Simulation summary

HSE06 gives K5Se3 (I4/m) a calculated E_gap of 1.59 eV.